Simulation summary

- β-gallia in C2/m, #12, titanium–zinc defect pair (TiGa–ZnGa), charge +1, spin 1/2, on the Ga site with 4 O at a mean 1.84 Å and the Ga site with 6 O at a mean 2.00 Å, about C1 symmetry, nucleus: Zn with 4 O at 1.90 to 1.99 Å, part of the defect, 1.99 Å from the atom with the most spin: r2SCAN on HSE06 geometries quadrupole coupling eQVzz/h of ⁶⁷Zn 20.2 MHz, net spin on the atom (in its Voronoi cell) 0.009 electrons
- indium gallium zinc oxide (InGaZnO₄) in P2/m, #10, rhodium atom occupying a gallium lattice site (RhGa), Ga and Zn ordered in rows, charge 0, spin 1, about Cs symmetry, nucleus: Zn with 4 O at 1.97 to 1.99 Å, 3.36 Å from the atom with the most spin, mean of 2 alike: r2SCAN on HSE06 geometries quadrupole coupling eQVzz/h of ⁶⁷Zn 5.43 MHz, net spin on the atom (in its Voronoi cell) 0.011 electrons
- wurtzite aluminium nitride in P6₃mc, #186, zinc–vacancy defect pair (ZnAl–VN), charge +1, spin 1/2, about Cs symmetry, nucleus: Zn with 3 N at 1.95 to 1.97 Å, part of the defect, 3.38 Å from the atom with the most spin: DD-PBE0 on HSE06 geometries quadrupole coupling eQVzz/h of ⁶⁷Zn 60.7 MHz, net spin on the atom (in its Voronoi cell) 0.124 electrons